First-principles data

crystal	space group	theory	result
CsGaSeBr2	P-1	DFT (r2SCAN)	V/N 37.9 Å^3/atom
beta1-Ni3Si	-	DFT (PBE)	magnetic moment 0.00 Bohr magnetons per atom